Q: What does DFT (PBEsol) give for cubic Ta₃N₄ (Pm-3m, cubic)?
A: The density is 12.86 g/cm³ and the states at Fermi level is 0.22 per eV per atom.